PBEsol predicts that BaPd2Zn (space group R-3m) has an ab-plane ρ × λ of 13.52 10⁻¹⁶ Ω m², a (ρλ)_c of 27.75 10⁻¹⁶ Ω m², a ν (Hill average) of 0.301, a v_L (polycrystal) of 3.361 km s⁻¹, a polycrystalline transverse sound velocity of 1.792 km s⁻¹ and a Debye temperature from elastic constants of 210.9 K. r²SCAN+D3(BJ)-ATM gives β-Sn (space group I41/amd) an ab-plane ρ × λ of 8.389 10⁻¹⁶ Ω m² and a (ρλ)_c of 9.784 10⁻¹⁶ Ω m². r2SCAN predicts that TaV2Ga (space group P4/mmm) has an ab-plane ρ × λ of 16.09 10⁻¹⁶ Ω m² and a (ρλ)_c of 12.23 10⁻¹⁶ Ω m². AM05 gives Al3C (space group R-3m) an ab-plane ρ × λ of 10.33 10⁻¹⁶ Ω m² and a (ρλ)_c of 13.99 10⁻¹⁶ Ω m².